First-principles data

low-density amorphous structure of InGaZnO4 at 5.24 grams per cubic centimetre, O atom (neighbours Ga at 1.86 Å (which has 3 O), Zn at 2.06 Å (5 O), Zn at 2.16 Å (4 O), In at 2.19 Å (5 O); 2.7 Å from the defect) at interstitial H (charge -1; as H on metal; nearest metals Ga at 1.6 Å, Ga at 2.5 Å, In at 2.7 Å, Ga at 3.2 Å and Ga at 3.8 Å) by LAK on r2SCAN geometries (remark: such values missed their lab check; a learned potential made the glass; usually not the lowest form at this charge) -> ¹⁷O QCC (C_Q) 4.46 MHz, η_Q 0.44
a-In–Ga–Zn–O with cation ratio In:Ga:Zn = 1:2:1, O atom (neighbours Ga at 1.85 Å (which has 4 O), Ga at 1.97 Å (5 O), In at 2.10 Å (5 O)), defect-free, quenched sample 2, 1 eV broadening, energy scale calibrated to ZnO's measured peak by r2SCAN with half a core hole (remark: not checked against measurements; a learned potential made the glass) -> absorption cross-section at the only O K-edge peak 1.26 Mb
bilayer-stepped 4H-SiC(000-1), otherwise H-saturated, reaction SiH2Cl2(g) → SiH2Cl* + Cl* (dissociative adsorption) at two neighbouring atoms of a step's edge (bare Si and bare Si), 2.62 nm² cell by ωB97M-V//r2SCAN+rVV10 (remark: not checked against measurements; a structure isn't fully relaxed; its electronic state is in doubt) -> ΔE_rxn from the separated reactants to the product -3.67 eV
elementary step CH2C(O)CHCHCHC* + O* → CH2C(O)CCHCHC* + OH* on Rh(211) by rev-vdW-DF2 (remark: not checked against measurements) -> ΔE of reaction with adsorbates at infinite separation -0.33 eV
polar orthorhombic (Pca21) Hf0.5Zr0.5O2 with Sr on 3.12% of the cation sites and compensating vacancies on 1.56% of the O sites, stress-free, one quasi-random Zr16Hf15SrO63 cell by HSE06 (remark: not checked against measurements) -> a-axis length 5.267 Å, b-axis lattice parameter 5.053 Å, c-axis length 5.096 Å
diamond cubic elemental silicon, B_{Si}–v_{Si} complex, charge -1, spin 1, about C3v symmetry, nucleus: Si with 3 Si at 2.36 to 2.37 Å, with the most spin, mean of 3 alike by DD-PBE0 on HSE06 geometries (remark: the isotropic part lacks core polarization) -> Fermi-contact hyperfine coupling a for silicon-29 -221 MHz, ²⁹Si anisotropic hyperfine parameter b (with A∥ = a + 2b) -17.3 MHz
gas-phase dissociation ZnEt2(AsH3) → ZnEt2 + AsH3 by PBE0-D3(BJ)//ωB97X-D3(BJ) (remark: not checked against measurements) -> BDE at 0 K 0.13 eV
cyclo[CH2CH2CHCHCH] adsorbed on Ir(111) by rev-vdW-DF2 (remark: this method missed its lab check) -> formation energy relative to CH4(g) and H2(g) 3.53 eV
bromellite (beryllium monoxide), C_{Be} center by r2SCAN -> d_NN(C–O) at q = +2 1.42 Å, distance of the C atom from the lattice site, charge +2 0.00 Å, d_NN(C–O) at q = 0 1.47 Å, distance of the C atom from the lattice site, charge 0 0.90 Å, d_NN(C–O) at q = -2 1.28 Å, distance of the C atom from the lattice site, charge -2 1.71 Å
clean (001)-oriented monoclinic HfO2 surface, O atom (in CH3O; bonded to C, and to Hf of the surface; accepting an H bond from O) of reacted MeOH (split into CH3O (on Hf) and H (on O)), coverage 0.95 per nm² by PBEsol ΔSCF on r2SCAN+rVV10 geometries (remark: its lab check passed, but had no case like this; the surface is metastable, as it has a lower form; other products may be lower) -> O 1s binding energy (referenced to the vacuum level of the adsorbate-free surface, calibrated to one measured line) 537.11 eV, O 1s relative binding energy (substrate line set to zero) 0.92 eV
Si0.5Ge0.5(100)-(2×1) with the dangling bond of each dimer atom saturated by one H, reaction Ge-H* + SiH3Me → Ge-SiH2Me* + H2 (SiH3Me = methylsilane), 1.22 nm² cell by rev-vdW-DF2//r2SCAN+rVV10 (remark: r2SCAN+rVV10 missed its lab check on barriers; one random arrangement of the alloy) -> activation energy from the adsorbed state 1.74 eV, transition-state energy relative to the separated reactants 1.49 eV
ScF3(100) at its fivefold site, reaction Sc* + 3 F* + Al(CH3)3(g) → Sc vacancy + ScF2(CH3)(g) + AlF(CH3)2(g) at a top Sc atom (originally bonded to 5 F), 1.62 nm² cell by ωB97M-V//r2SCAN+rVV10 (remark: r2SCAN+rVV10 missed its lab check on which materials etch; the vacancy's form may be peculiar to r2SCAN+rVV10) -> total reaction energy per atom removed 5.90 eV
O-Ru(PhEt)(Et-chd·H)* on a-Al2O3 (7.2 OH per nm²), formed by reaction of Ru(PhEt)(Et-chd) with O-H*, H2 adsorbed, 1.11 nm² cell, gas at 10 Pa by transition-state theory on ωB97M-V//r2SCAN+rVV10 (remark: not checked against measurements; one patch of a glass that a learned potential made; the slab has a lower form) -> log10 of the equilibrium site occupancy (fraction of sites) by the intact molecule at 250 °C, neglecting reactions -7.2
aqueous half-reaction [WO(OH)3(H2O)2] + e⁻ ⇌ [W(OH)5(H2O)]⁻ by r2SCAN-D4/SMD//B3LYP-D4 with 12 explicit outer waters (remark: the method's mean absolute error on like measurements is 0.30 V) -> E⁰ vs. standard hydrogen electrode -1.46 V
the reaction cyclo[CH(O)CHCHCHCH]* + O* → cyclo[CCHCH(O)CHCH]* + OH* on W(110) by rev-vdW-DF2 (remark: this method missed its lab check) -> activation barrier with respect to the separately adsorbed reactants 1.61 eV
reaction Cu(hfac)* → Cu* + hfac* on Cu(111), hfac: hexafluoroacetylacetonate by rev-vdW-DF2 (remark: this method missed its lab check) -> reaction barrier measured from the adsorbed reactant 0.69 eV